First-principles data

Task: estimate the DFT-r2SCAN result for LaB2C [Pbam, #55].
Answer: shear modulus G 109 GPa and Young's modulus E 266 GPa

Task: estimate the DFT-r2SCAN result for calcium pyroarsenate (Ca2As2O7) [C2/c, #15].
Answer: shear modulus G 37 GPa and Young's modulus E 97 GPa

Q: What does DFT-r2SCAN give for Hg2Rh4PrB2 [P6/mmm, #191]?
A: The shear modulus G is 26 GPa and the Young's modulus E is 74 GPa.

Q: What does r²SCAN+rVV10 give for ScSm2Ba3Li3O9 [Pnma, #62]?
A: The shear modulus G is 59 GPa and the Young's modulus E is 151 GPa.

Q: What does DFT-r2SCAN give for BaGeC2 [Cmcm, #63]?
A: The shear modulus G is 43 GPa and the Young's modulus E is 107 GPa.

Task: estimate the r²SCAN+rVV10 result for skippenite (Bi2TeSe2) [R-3m].
Answer: shear modulus G 20 GPa and Young's modulus E 49 GPa

Task: estimate the DFT-r2SCAN result for Rh3Mn4Te4 [P-43m, #215].
Answer: shear modulus G 29 GPa and Young's modulus E 78 GPa

Q: What does r²SCAN+rVV10 give for AlBi2YSr4O12 [P21/c, #14]?
A: The shear modulus G is 71 GPa and the Young's modulus E is 183 GPa.

Q: What does r²SCAN+rVV10 give for In2AgLiSe4 [P2/m, #10]?
A: The shear modulus G is 29 GPa and the Young's modulus E is 76 GPa.

Q: What does DFT-r2SCAN give for HfSc3N4 [R-3m, #166]?
A: The shear modulus G is 177 GPa and the Young's modulus E is 422 GPa.

Task: estimate the DFT-r2SCAN result for Pb2Rb2O3 [I213, #199].
Answer: shear modulus G 12 GPa and Young's modulus E 32 GPa

Q: What does DFT-r2SCAN give for TiHf3RbN5 [R3m, #160]?
A: The shear modulus G is 108 GPa and the Young's modulus E is 271 GPa.

Task: estimate the DFT-r2SCAN result for TiZr2MgC2N2 [R-3m, #166].
Answer: shear modulus G 153 GPa and Young's modulus E 369 GPa

Measurements on NiSi (Pnma) find a Young's modulus of 132 GPa (average for polycrystalline thin film).
Q: What does DFT-r2SCAN give for epsilon-FeSi-type nickel monosilicide?
A: The shear modulus G is 45 GPa and the Young's modulus E is 125 GPa.

Q: What does DFT-r2SCAN give for Bi4GeS8 [F-43m]?
A: The shear modulus G is 9 GPa and the Young's modulus E is 26 GPa.

Q: What does DFT-PBEsol give for KNi2P4 [I4/mmm]?
A: The shear modulus G is 42 GPa and the Young's modulus E is 111 GPa.

Q: What does DFT-r2SCAN give for MoTi2CaN4 [P63/mmc, #194]?
A: The shear modulus G is 130 GPa and the Young's modulus E is 332 GPa.

Task: estimate the DFT-r2SCAN result for NiZnNa2O4 [P4122, #91].
Answer: shear modulus G 77 GPa and Young's modulus E 195 GPa

Task: estimate the DFT-r2SCAN result for Pd2MgCa2 [Immm, #71].
Answer: shear modulus G 26 GPa and Young's modulus E 68 GPa

Q: What does DFT-r2SCAN give for Sn3CdAg7GdTe4Se8 [P1, #1]?
A: The shear modulus G is 10 GPa and the Young's modulus E is 28 GPa.

Task: estimate the DFT-r2SCAN result for WTiBC [Cmcm, #63].
Answer: shear modulus G 192 GPa and Young's modulus E 473 GPa

Task: estimate the DFT-r2SCAN result for Hf3Lu2 [Cmme, #67].
Answer: shear modulus G 42 GPa and Young's modulus E 104 GPa

Q: What does DFT-r2SCAN give for Ni12Co17 [I-43m, #217]?
A: The shear modulus G is 63 GPa and the Young's modulus E is 172 GPa.

Q: What does DFT-r2SCAN give for Cu3Mg2Li [P63/mmc, #194]?
A: The shear modulus G is 40 GPa and the Young's modulus E is 102 GPa.

Q: What does DFT-PBEsol give for barium orthoplumbate (Ba2PbO4) [Pbam, #55]?
A: The shear modulus G is 33 GPa and the Young's modulus E is 88 GPa.

Q: What does r²SCAN+rVV10 give for WNa5SbSe8 [Fdd2, #43]?
A: The shear modulus G is 8 GPa and the Young's modulus E is 22 GPa.

Q: What does DFT-r2SCAN give for Ta4AgS8 [P63mc, #186]?
A: The shear modulus G is 24 GPa and the Young's modulus E is 64 GPa.

Q: What does DFT-r2SCAN give for V2CaO5 [Pmmn, #59]?
A: The shear modulus G is 49 GPa and the Young's modulus E is 122 GPa.

Q: What does DFT-r2SCAN give for Co4Th7Ge2Si7 [Cmmm, #65]?
A: The shear modulus G is 53 GPa and the Young's modulus E is 136 GPa.

Task: estimate the r²SCAN+rVV10 result for Ge17Se2 [P-3m1, #164].
Answer: shear modulus G 45 GPa and Young's modulus E 112 GPa

Task: estimate the DFT-r2SCAN result for Cu6KO8 [P42/nmc, #137].
Answer: shear modulus G 10 GPa and Young's modulus E 25 GPa

Task: estimate the r²SCAN+rVV10 result for GaMgBaLiSiN4 [I-4, #82].
Answer: shear modulus G 70 GPa and Young's modulus E 177 GPa